When a free-standing ZrO2 slab (parent phase: polar orthorhombic Pca21, orientation: (101), cation layers: 8) (top and bottom surfaces each losing 2 O per 37 Å² cell and gaining 2 F per O lost, polar direction c) is calculated with r2SCAN on r2SCAN+rVV10 geometries (remark: not checked against measurements), the energy of the uncleaved crystal above the bulk monoclinic phase (space group P21/c) is 50.0 meV per cation.
We ran r2SCAN on r2SCAN+rVV10 geometries on a vacuum-separated Hf0.5Zr0.5O2 (100) slab containing 8 cation planes and constructed from the tetragonal structure (space group P42/nmc) (hkl relative to a 3.6 Å × 3.6 Å × 5.2 Å cell, alternating Hf and Zr cation planes, each surface covered with 3 H2O per 37 Å² cell) (remark: not checked against measurements) and found that its energy of the uncleaved crystal above the bulk monoclinic phase (space group P21/c) is 113.7 meV per cation.
When a free-standing (001) film of 6 cation layers cut from polar orthorhombic (Pca21) HfO2 (polar axis c, with 1 × (O replaced by NH) on each face per 26 Å² cell, faces named by its polarization as cut) is calculated with one-shot HSE06 on r2SCAN+rVV10 orbitals and geometries (remark: not checked against measurements), the energy of the uncleaved crystal above the bulk monoclinic phase (space group P21/c) is 71.9 meV per cation.